According to r2SCAN, interstitial niobium (Nb_i) diffusion in ZrC (Fm-3m, No. 225) has a net atomic charge of Nb from Bader analysis, lowest-energy state of 1.22 e, a local magnetic moment on Nb in the most stable configuration of 0 Bohr magnetons, a ΔV_rel (ground state) of 27.4 Å3, a shortest Nb-C distance in the lowest-energy state of 2.03 Å and a shortest Nb-Zr distance in the lowest-energy state of 2.49 Å.
At the r2SCAN level, an extra Nb atom in hydrogenated amorphous silicon carbonitride (SiCN:H) with 39% H (charge +3, mean over cells' lowest sites) (remark: the glass is a bond-switching model) shows a Bader charge on the Nb atom of 1.75 e and a total spin magnetic moment of 1.5 Bohr magnetons.